PBEsol+D3(BJ) predicts that the (010) surface plane of CdHgZn2Te4 [Cm, #8] (11.1 Å film) (remark: doubtful: it includes the strain energy of another functional's geometry) has a surface energy of 0.5 J/m². r2SCAN+D3(BJ) gives the (110) surface of LiCdBO3 [P-1] (8.8 Å film) (remark: doubtful: it includes the strain energy of another functional's geometry) a surface energy of 1.2 J/m². PBEsol+DMFT gives H substituting for O in scheelite-type SrMoO4 [I41/a] (12.5% H) a largest lasting moment of a d shell in the paramagnet of 0.891 μB and a largest instantaneous moment of a d shell of 1.694 μB. PBEsol+DMFT predicts that Fe3Pt [P6_3/mmc, #194] has a largest lasting moment of a d shell in the paramagnet of 2.288 μB and a largest instantaneous moment of a d shell of 2.651 μB. DFT-HSE06 predicts that P_S (site 1 of 5) in CdZn5S5Se [Cm, #8] (1 in 15) (remark: doubtful: it includes the strain energy of another functional's geometry) has a substitution energy of 2.8 eV. DFT-HSE06 predicts that Na_Pb (site 3 of 7) in Pb7SSe4Te2 [Fmm2, #42] (1 in 14) has a calculated widest gap near the Fermi level of 0.554 eV and a calculated gap between filled and empty levels of 0.000 eV. DFT-r2SCAN predicts that the (11-20) surface of Co6Pd [R-3m] (3.8 Å film) has a work function of 4.3 eV. DFT-PBEsol predicts that neutral V_Al (site 2 of 4) in In2Al4P5Sb [Cm, #8] (36-atom cell, from the pure elements) has a defect formation energy of 4.0 eV. HISS predicts that the (10-10) surface plane of Rb2AgRhCl6 [P-3m1, #164] (12.0 Å film) has an electron affinity of 2.9 eV. DFT-r2SCAN predicts that the (001) surface plane of Mg2La3In4 [C2/m, #12] (17.2 Å film) has a surface energy of 0.7 J/m². rev-vdW-DF2 predicts that Pb6SeS2Br6 [C2/m, #12] (remark: doubtful: it relaxed to a cell whose proportions differ from the given one's by over 8%) has an energy of formation of -0.9 eV per atom. WC predicts that the (001) surface of scheelite-type CaMoO4 [I41/a] (5.7 Å film) has an electron affinity of 3.7 eV.